harmonic transition-state theory on RPBE//rev-vdW-DF2 run on fragmentation of surface-bound Co(CO)3(NO) into surface-bound Co(CO)2(NO) and CO on silicon-terminated CoSi2(111) with 16.1 predeposited silicon atoms per square nanometer, 1.12 nm² cell finished: log10 of the backward rate constant in s⁻¹ (300 °C, per site at unit coverages) = 6.7, log10 of the reaction probability per collision from the gas (300 °C) = -19.5
r2SCAN run on IGZO (InGaZnO4) [P2/m], H_i-Va_Ga pair, with its cations ordered, net spin 1 μB at charge -1 and 0 μB at charge -2 (remark: one charge is never the lowest (negative U); such values missed their lab check) finished: relaxation energy (charge -1, from the geometry of charge -2) = 0.42 eV, Huang Rhys factor (charge -1, from the geometry of charge -2) = 10, effective phonon energy (charge -1, along the -1/-2 configuration coordinate) = 25 meV, relaxation energy (charge -2, from the geometry of charge -1) = 0.46 eV, Huang Rhys factor (charge -2, from the geometry of charge -1) = 11, effective phonon energy (charge -2, along the -1/-2 configuration coordinate) = 27 meV
transition-state theory on ωB97M-V//r2SCAN+rVV10 run on model SiOCH: methylated a-SiO2, 2.8 Si-CH3 nm⁻², 1.4 OH nm⁻², triisobutylaluminium adsorbed, 1.45 nm² cell, gas at 10 Pa (remark: not checked against measurements; crowded by its periodic images; one patch of a glass that a learned potential made; the slab may have a lower form) finished: log10 of the equilibrium fractional coverage by the intact molecule, ignoring reactions (250 °C) = -3.4
r2SCAN+rVV10//rev-vdW-DF2 run on dissociation of adsorbed AlHI2 into adsorbed AlI2 and H on the Al/Ir-terminated IrAl(110) surface (remark: this method puts whole depositions too far uphill; a bond is so stretched that an adsorbate may be little more than its pieces) finished: reaction energy (each species adsorbed separately) = -0.11 eV
r2SCAN + T-matrix and Boltzmann transport run on zinc-blende GaP [F-43m], Si on Ga's site, charge +1, no free-carrier scattering, 1e20 defects/cm³ (remark: this method missed its lab check on dopants that give free carriers; the defect's scattering is probably a little low) finished: lattice thermal conductivity at 300 K (with only the defect's force-constant change) = 90.0 W/(m K)
HSE06 run on Mn on W's site in free-standing monolayer 2H-WSe2 (remark: r2SCAN+rVV10 and HSE06 give different structures; such sites, shapes and spins missed their lab check) finished: distance from the Mn atom to its nearest neighbour, Se (charge -2) = 2.46 Å, Bader charge of the Mn atom (charge -2) = 1.09 e
B2GP-PLYP-D3(BJ)//ωB97X-D3(BJ) run on gas-phase dissociative electron attachment e⁻ + APTES → CH3CH2OSi(CH2CH2)(OCH2CH3)2⁻ (rearranged) + CH2NH2, parent molecule: (3-aminopropyl)triethoxysilane (remark: not checked against measurements) finished: thermochemical threshold energy at 0 K = 2.81 eV
ωB97X-D3(BJ) run on gaseous PtHF5 (remark: a species has a lower, rearranged form) finished: dipole moment = 2.25 D
RPBE run on lone Co adatom on an Bi-doped Co(0001) surface (1/4 of top-layer sites substituted) (remark: the added element's arrangement is assumed) finished: distance to the nearest Co atom (at the easiest hop's saddle) = 2.14 Å, height above the clean surface's outermost atom (at the easiest hop's saddle) = 0.53 Å, Bader charge (at the easiest hop's saddle) = 0.03 e, magnitude of its Hirshfeld spin moment (at the easiest hop's saddle) = 1.83 μB
RPBE//rev-vdW-DF2 run on cyclo[CH2CH2CH2CH2CH]* -> cyclo[CH2CH2CH2CHCH]* + H* on Al-terminated Al3Ti(110) (remark: not checked against measurements) finished: reaction energy (each species adsorbed separately) = 0.41 eV
r2SCAN+rVV10 run on bare W(110), reaction MoO2Cl2 → MoO2Cl2* (between the inhibitors) at a full inhibitor layer of pyridine (bound by pyridine → C5H4N* + ½ H2; 4.7 per nm²), 1.48 nm² cell (remark: not checked against measurements; the inhibitors move aside, over an unknown barrier; the top may be a constrained point on the way into the layer) finished: transition-state energy (relative to the separated reactants) = -0.76 eV
ωB97X-D3(BJ) run on gaseous GaMe(OH)2⁺, doublet, cation of: dihydroxo(methyl)gallium finished: Ga-C distance = 2.283 Å, Ga-O distance (center to ligand) = 1.727 Å, smallest C-Ga-O angle = 98 degrees, largest C-Ga-O angle = 99 degrees, O-Ga-O angle = 163 degrees
PBEsol ΔSCF on r2SCAN+rVV10 geometries run on bare Ge(100), with buckled dimers (p(2×2)), C atom (in C9H24HfN3; bonded to 2 H, N and C; one of 3 alike) of the adsorbed product of the step Hf(NEtMe)4 → Hf(NEtMe)3* + NEtMe*, coverage 0.78 per nm² (remark: not checked against measurements; the product may have lower forms) finished: core-level C 1s binding-energy shift (relative to C bonded to 2 H, N and C in gaseous Hf(NEtMe)4) = -0.14 eV
HSE06-D3(BJ)//r2SCAN+rVV10 run on (2×1)-reconstructed Si0.5Ge0.5(100) with each dimer atom capped by one H, inhibitor layer of (dimethylamino)trimethylsilane (bound by SiMe3(NMe2) + H* → SiC3H9* + C2H7N), 1.22 nm² cell (remark: r2SCAN+rVV10 missed its lab check on layers' densities and losses; this layer may not form) finished: saturation coverage (until sites run out or further molecules gain over 0.5 eV less than the first) = 2.4 molecules per nm²
r2SCAN run on Rh [Fm-3m], free-standing 0.4 nm thick (110) film, 3 atomic layers, 300 K, current along [1-10], by projection on atomic spheres (remark: magnetic here, unlike the bulk, perhaps spuriously; functionals differ widely on its moments) finished: share of the ballistic conductance (layer 1 from the top) = 31.3 %, share of the ballistic conductance (layer 2 from the top) = 37.4 %
HISS run on monoclinic zirconium dioxide [P2_1/c], S_O center, on the O site with 3 Zr neighbours at a mean 2.09 Å, net spin 0 μB at charge +6 and 1 μB at charge +5, in a metastable form at charge +5 (remark: it has rearranged away from the named sites; one charge is never the lowest (negative U); an unsure charge correction; this method missed its lab check) finished: transition level above valence band (+6/+5) = 4.73 eV, transition level below conduction band (+6/+5) = 1.41 eV
rev-vdW-DF2 run on dissociation of adsorbed AlClI into adsorbed AlI and Cl on the Al/Ni-terminated NiAl(110) surface finished: Al-Cl distance in the transition state (breaking bond) = 3.10 Å, magnitude of the transition state's imaginary frequency (rigid slab) = 37 cm-1, net Bader charge on the adsorbate in the transition state = 0.04 e, zero-point correction to the forward barrier = -0.01 eV
r2SCAN+rVV10 run on am-Al2O3 with a surface OH concentration of 7.2 per nm², surface O atom (bonded to H and 2 Al; donating an H bond to O; 2.5 Å below the adsorbate-free surface's top heavy atom) beside reacted CF3COOH (split into C2F3O2 (on Al) and H (on O)), coverage 0.90 per nm² (remark: one small patch, and a learned potential made the glass; the surface is metastable, as it has a lower form; other products may be lower) finished: bond length O-H = 1.02 Å, shortest bond length O-Al = 1.80 Å, longest bond length O-Al = 1.81 Å, hydrogen-bond length from H to its acceptor (donated to O) = 1.61 Å
scalar-relativistic CCSD(T) run on isolated neutral Zn–Os diatomic system, lowest electronic state found, relative to the separate atoms (remark: not checked against measurements; lacks spin-orbit coupling, which matters here) finished: interaction energy (1.6 Å apart) = 11.54 eV, interaction energy (1.8 Å apart) = 4.551 eV, interaction energy (2 Å apart) = 1.308 eV, interaction energy (2.2 Å apart) = 0.070 eV, interaction energy (2.4 Å apart) = -0.254 eV
ωB97M-V//r2SCAN+rVV10 run on aniline adsorbed on hydroxylated wurtzite ZnO(10-10), with 3.0 terminal OH, 3.0 bridging OH and 3.0 H2O per nm², coverage 0.75 per nm², intact (remark: not checked against measurements) finished: adsorption energy (negative if bound) = -0.79 eV
PBEsol on r2SCAN geometries run on extra Ru atom in borosilicate glass with four B to 15 Si, charge +1, Fermi level at mid-gap, mean over cells' lowest sites (remark: not checked against measurements; the glass is a bond-switching model) finished: solution energy (against bulk Ru) = 6.21 eV, solution energy (against a free Ru atom) = -1.56 eV
TASK on r2SCAN geometries run on InAs (F-43m) with Zn on 6.25% of the In sites (1.1×10²¹ cm⁻³), periodic array of neutral dopants, at the undoped r2SCAN+rVV10 lattice, no spin-orbit coupling (remark: not checked against measurements) finished: Fermi level below the valence band edge (undoped host with as many holes in jellium) = 0.290 eV
scalar-relativistic r2SCAN run on isolated neutral Ne–K diatomic system, lowest electronic state found, relative to the separate atoms (remark: not checked against measurements) finished: interaction energy (0.4 Å apart) = 911.8 eV, interaction energy (0.45 Å apart) = 689.8 eV, interaction energy (0.5 Å apart) = 515.9 eV, interaction energy (0.6 Å apart) = 288.0 eV, interaction energy (0.7 Å apart) = 168.8 eV, interaction energy (0.8 Å apart) = 105.3 eV
r2SCAN ΔSCF on r2SCAN+rVV10 geometries run on NH2/NH-terminated β-Si3N4(0001) with 6.0 NH2 nm⁻² and 6.0 NH nm⁻², N atom (in BCl2H5HfN3; bonded to H, B and Hf; donating an H bond to N) of the adsorbed product of the step Hf-N-H* + BCl3 → Hf-N-BCl2* + HCl (earlier: HfCl4 binds at N-H and loses Cl as HCl, then NH3 replaces the grafted group's Cl with NH2, releasing HCl (three times)), coverage 0.67 per nm² (remark: not checked against measurements; the product may have lower forms) finished: core-level N 1s binding-energy shift (relative to N bonded to 3 H in gaseous NH3) = -5.49 eV, initial-state part of the N 1s shift (relative to N bonded to 3 H in gaseous NH3) = -2.31 eV, final-state (screening) part of the N 1s shift (relative to N bonded to 3 H in gaseous NH3) = -3.18 eV